Computed values

| compound | symmetry | system | functional | remark | result |
|---|---|---|---|---|---|
| nickel tin oxide Ni2SnO4 | Fd-3m, No. 227 | - | r²SCAN+U | with most of the surface rearranged | average surface energy of the equilibrium crystal shape 1.60 J/m^2; dominant facet family's share of the equilibrium crystal shape (ECS) area 45 %; equilibrium crystal shape (ECS) flatness 1; particle elongation (Gibbs–Wulff construction) 1; sphericity (Wulff construction) 0.97; energy of formation for a particle 5 nanometres in size -1.345 eV per atom |
| antiperovskite La3AlN (210) surface | Pm-3m, No. 221 | - | r2SCAN | - | surface formation energy 1.0 J/m^2 |
| full-Heusler Mn2TiSi | - | double counting: fixed, kelvin: 600 | r²SCAN+DMFT at 600 K with a fixed double counting, paramagnetic | - | DMFT-calculated electronic gap of the paramagnet 0.0 eV |
| cadmium zinc telluride CdZnTe2 | R3m, No. 160 | - | r²SCAN+rVV10 | - | mass density 5.74 g/cm³; formation energy with respect to competing phases 21 meV per atom; cohesive energy Ec 2.51 eV per atom |